Ru2YSi2 (I4/mmm, #139) by DFT (PBEsol) -> ρλ product along [001] 9.321 10⁻¹⁶ Ω m²
TiB2 (P6/mmm), on the lattice of MgB2 by DFT (PBE) -> ρλ product along [001] 25.36 10⁻¹⁶ Ω m²
LaRh2Si2 (I4/mmm) by DFT (PBEsol) -> ρλ product along [001] 10.94 10⁻¹⁶ Ω m²
OsO2 (P4_2/mnm, #136), at 10 GPa by DFT (PBEsol) -> ρλ product along [001] 15.82 10⁻¹⁶ Ω m²